Computed values

Within DFT (r2SCAN), Pt replacing Ni (PtNi) in NiGa₅ [#140] (1 in 4) (remark: doubtful) is found to have a near-Fermi-level density of states (DOS, window half-width ≈ 0.4 eV) of 0.214 states/eV per atom.

Within DFT (PBEsol), TaMo₃CN₃ [#156] is found to have a near-Fermi-level density of states (DOS, window half-width ≈ 0.4 eV) of 0.329 states/eV per atom.

Ag replacing Mg (AgMg) (14-fold site) in Mg₄Zn₃ [#191] (1 in 24) was studied in DFT (PBEsol), where its near-Fermi-level density of states (DOS, window half-width ≈ 0.4 eV) equals 0.321 states/eV per atom.

Within r²SCAN+D3(BJ)-ATM, Rh4SiP [R-3m] is found to have a near-Fermi-level density of states (DOS, window half-width ≈ 0.4 eV) of 0.497 states/eV per atom.